DFT results

1. monoclinic K4Mo5O15(SeO3)2·2H2O [C2]: r²SCAN me* 38.00 m_0